DFT results

* silicon, Ag substitutional (Ag(Si)), charge 0, spin 1/2, about Cs symmetry, nucleus: Si with 3 Si at 2.32 to 2.34 Å and 1 Ag at 2.45 Å, 4.0 Å from the atom with the most spin: r2SCAN on HSE06 geometries (remark: not the lowest state that a search found; not HSE06's ground state; may be spin-contaminated; sensitive to the k-mesh; rough, as it's sensitive to the k-mesh; the isotropic part lacks core polarization) isotropic ²⁹Si hyperfine coupling a -100 MHz, axial ²⁹Si hyperfine coupling b (A∥ = a + 2b) -26.1 MHz
* 4H-silicon carbide (P63mc), Mn on the Si site (Mn(Si)), 4H polytype, charge -1, spin 2, on the quasi-cubic site of Si, about Cs symmetry, nucleus: Si with 4 C at 1.85 to 1.90 Å, 3.12 Å from the atom with the most spin, mean of 2 alike: HSE06 hybrid DFT (remark: the isotropic part lacks core polarization) isotropic ²⁹Si hyperfine coupling a -9.62 MHz, axial ²⁹Si hyperfine coupling b (A∥ = a + 2b) -0.71 MHz